Simulation summary

| crystal | symmetry | method | result |
|---|---|---|---|
| chalcopyrite ZnGeP2 | I-42d | DD-r2SCANH with spin-orbit coupling | DD-r²SCANH direct–fundamental gap difference Eg,dir − Eg 0.18 eV |
| Mg16Sn8Ge8BiP31 | P1 | r2SCANh | calculated band gap Eg 2.1 eV |